Computed values

KGa2(N3)N2 (Cmc21) by r2SCAN meta-GGA => D_calc 3.83 g/cm³, energy above the lowest-energy combination of other phases 103 meV atom⁻¹, cohesive energy per atom 4.13 eV per atom
K2Te3 (Pnma) by r²SCAN+rVV10 with independent particles and HSE06's gap => polarization anisotropy of the absorption onset 0.08 eV, independent-particle electronic dielectric constant 8.61, photovoltaic efficiency limit for an absorber thickness of 500 nm 17.9 %, optical absorption coefficient α at 589 nm 28.17 per μm
MnCo3 (P4/mmm, tetragonal) by r2SCAN meta-GGA => D_calc 8.30 g/cm³, energy above the lowest-energy combination of other phases 3 meV atom⁻¹, cohesive energy per atom 4.46 eV per atom, DOS at the Fermi level 0.69 per eV per atom
Rb2As3 (Fddd, orthorhombic), temperature: 300 by Boltzmann equation in r²SCAN => ⟨Γ/ω⟩ (phonon BTE, r2SCAN, 300 K) 31.10 %